Computed values

formula; case; theory; remark; length of the new Br-Si bond in the product [Å]; length of the new B-O bond in the product [Å]
a-SiO2 with free OH at 1.4 per nm²; ligand transfer O* + BBr3 → O-BBr2* + Br*, which hands Br to a top Si atom (originally bonded to 4 O), 1.45 nm² slab cell; r²SCAN+rVV10; "one patch of a glass that a learned potential made; the site is in a strained three-membered ring; the surface is metastable, as it has a lower form"; 2.25; 1.32